First-principles data

Ge3Si (P3m1) (-1% strain applied along the [0001] axis) was studied in GGA-PBEsol, where its energy relative to the unstrained cell equals 1.244 meV/atom and its uniaxial stress, positive in tension equals -1.714 GPa.